Formula, System, Functional, Average DOS within approximately ±0.2 eV of the Fermi level [states/eV per atom]
orthorhombic Ti₃Sn, "(010) surface plane, 15.6 Å thick film", HSE, 0.691